First-principles data

| Formula | Space group | Case | Theory | Remark | Result | experiment |
|---|---|---|---|---|---|---|
| Al2 Co1 Ru7 Ti6 | C2 | - | HISS | - | calculated VBM–CBM gap 0.00 eV | - |
| palladium | R-3m | (0001) surface, thickness t = 20.4 Å | MS1 | - | surface formation energy 1.39 J m⁻² | Pd (fcc, Fm-3m): mean surface energy 2.1 J/m² |
| Ba1 Ga1 Pt1 | P4/nmm | - | HSE06 | doubtful: it includes the strain energy of another functional's geometry | formation energy -0.80 eV atom⁻¹ | - |
| Al1 Ca1 Cu2 | R-3m | - | PET-OMat-S (machine-learned potential) | - | bulk modulus 56 GPa | - |
| Ag2 S2 Sn1 Te2 Zn1 | Fmm2 | neutral Sn<sub>Te</sub>, 32-site supercell | r2SCAN | - | mean outward relaxation of the nearest neighbours around the defect -0.080 angstrom; maximum host-atom displacement 0.644 angstrom | - |
| Mo4 Nb3 | R-3 | Ta<sub>Nb</sub>, substituted fraction x = 1/12 | PBEsol | - | density of states within about 0.4 eV of the Fermi energy 0.616 states/eV per atom | - |
| Ga5SbAs2Se3 | Pmm2 | - | HSE06 | - | formation energy -0.51 eV atom⁻¹ | - |
| Au1 Nb2 Ta3 | P4/mmm | - | PET-OMAD-S (machine-learned potential) | - | bulk modulus 178 GPa | - |